Within r2SCAN, the Ni3CoO4(01-18) surface (R-3m, rhombohedral) is found to have an IP of 3.90 eV.

Ag5BiSeS3 (P21, monoclinic) was studied in r2SCAN+rVV10, where its density ρ equals 7.51 g/cm3.

Within r2SCAN, SrSc2O2 (C2/m, monoclinic) is found to have an average volume per atom of 21.4 Å^3/atom.

Within r2SCAN, LaRu (P63/mmc, hexagonal) is found to have a heat of formation of -0.24 eV per atom.

Within r2SCAN, dimanganese phosphide (P4/nmm, tetragonal) is found to have a heat of formation of -0.55 eV per atom.

Zn5N3 (P-31m) was studied in r2SCAN, where its heat of formation equals 0.01 eV per atom.

Within r2SCAN, the (011) surface of SrCaSi (Pnma) is found to have a γ_surf of 0.49 J/m2.

MgGeTeO6 (P321, trigonal) was studied in r2SCAN+U+rVV10, where its heat of formation equals -1.90 eV per atom.

Mn3Fe9O16 (Cm) was studied in the RPA on the spins' coupling (on r2SCAN+U's orbitals), where its RPA energy gain of ferromagnetic over antiparallel alignment equals -146 meV per magnetic atom.

Cr2PoTe2 (C2/c, monoclinic) was studied in r2SCAN with spin-orbit coupling in second variation, where its orbital magnetic moment of the most magnetic atom (r2SCAN) equals 0.024 μ_B.

Within r2SCAN, the (001) surface of Mn4OsIrPd4 (Amm2) is found to have a γ_surf of 1.56 J/m2.

Sc4B (R-3m, rhombohedral) was studied in r2SCAN (remark: the magnetic order is undecided), where its maximum local magnetic moment equals 0.60 μ_B, its volume magnetization μ_0M equals 0.01 T, its unsigned degree of spin polarisation at E_F equals 2 % and its energy change from FM to the most stable non-FM ordering equals -6.1 meV per magnetic atom.

TiTaOs8 (Pm, monoclinic) was studied in r2SCAN, where its compression modulus equals 348 GPa.

Within r2SCAN+rVV10, SrC3 (Pm, monoclinic) is found to have a heat of formation of -0.13 eV per atom.

Within r2SCAN, PaOs3B (P-6m2, hexagonal) is found to have a density ρ of 17.86 g/cm3, a signed distance to the hull of all other phases (positive above) of 277 meV/atom, an atomisation energy per atom of 7.53 eV per atom and a density of states at the Fermi level of 0.93 per eV per atom.

FeNiSb (F-43m, cubic) was studied in r2SCAN, where its maximum local magnetic moment equals 3.30 μ_B, its volume magnetization μ_0M equals 0.00 T, its unsigned degree of spin polarisation at E_F equals 0.00 % and its energy change from FM to the most stable non-FM ordering equals -109 meV per magnetic atom. Measurements on FeNiSb (F-43m) find a saturation moment per atom of 0.787 μB (C1_b half-Heusler).